First-principles data

HSE06 ΔSCF on r2SCAN geometries gives a Zn atom (with a share of the trapped electrons; neighbours O at 1.93, 1.98 and 2.08 Å; nearest metal Zn at 2.43 Å; 1.8 Å from the defect) at an O vacancy (charge 0; the missing O was bonded to 1 Ga and 3 Zn; nearest metals Zn at 1.4 Å, Zn at 1.8 Å, Zn at 1.8 Å, Ga at 3.2 Å and Zn at 3.2 Å) in amorphous Ga-Zn mixed oxide with a molar Ga-to-Zn ratio of 1:2 (remark: not checked against measurements; a learned potential made the glass; includes a lasting rearrangement of the glass) a ΔE_B(Zn 2p) with respect to the pristine-film Zn average of -0.12 eV.
LAK ΔSCF on r2SCAN geometries gives a Zn atom (neighbours O at 1.90, 1.94 and 2.06 Å; H at 1.60 Å; nearest metal Ga at 2.93 Å; 1.6 Å from the defect) at interstitial H (charge -1; as H on metal; nearest metals Zn at 1.6 Å, Ga at 1.8 Å, In at 2.8 Å, In at 3.1 Å and In at 3.3 Å) in amorphous 2:1:2 indium-gallium-zinc oxide (remark: not checked against measurements; a learned potential made the glass; usually not the lowest form at this charge; without the cell's charged background, about 0.2 eV higher per unit of positive charge) a ΔE_B(Zn 2p) with respect to the pristine-film Zn average of -0.22 eV.